Computed values

According to r²SCAN, the (01-1) Cu1 O4 W1 surface [P-1] (outermost layer O, subsurface Cu) has an outer atoms move out from slab middle (O) of -0.04 Å.
At the r²SCAN level, the (10-10) Gd1 Ni1 Zn1 surface [P-62m] (outermost layer Gd, subsurface Ni) shows an outer atoms move out from slab middle (Gd) of -0.17 Å.
At the r²SCAN level, the (110) S2 Zr9 surface [I41/amd] (outermost layer 2 Zr, subsurface 2 Zr and 2 Zr) shows an outer atoms move out from slab middle (Zr) of -0.15 Å.
According to r²SCAN, the (0001) Ca1 Ga1 Sn1 surface [P63/mmc] (outermost layer a half-occupied layer of Ca, subsurface Sn) has an outer atoms move out from slab middle (Ca) of -0.51 Å.
At the r²SCAN level, the (101) Ba1 Cu1 F1 Se1 surface [P4/nmm] (outermost layer Se, subsurface CuF) shows an outer atoms move out from slab middle (Se) of -0.10 Å.
According to r²SCAN, the (110) cubic Zr2C surface (outermost layer a half-occupied layer of C, subsurface Zr) has an outer atoms move out from slab middle (C) of -0.18 Å.
According to r²SCAN, the (010) KDy(SO4)2·H2O surface [P21/c] (outermost layer OH, subsurface OH and O) has an outer atoms move out from slab middle (O) of -0.34 Å and an outer atoms move out from slab middle (H) of 0.10 Å.
At the r²SCAN level, the (001) surface of ThCo [Cmcm] (ending in ThCo over ThCo) shows an outer atoms move out from slab middle (Th) of -0.04 Å and an outer atoms move out from slab middle (Co) of -0.27 Å.